Calculated properties

Task: estimate the GLLB-SC result for ordered GaTe0.75Se0.25 (space group P3m1).
Answer: harmonic average of the effective mass of holes over crystal directions 0.306 m_0